crystal & symmetry & system & theory & E_vac − E_VBM [eV] \\
\hline
Ag2CO3 & P21/m & (001) surface, 14.8 Å film & DFT (PBEsol) & 6.20 \\
M'-O4TaY & - & (010) surface, 16.3 Å film & DFT (PBEsol) & 7.63 \\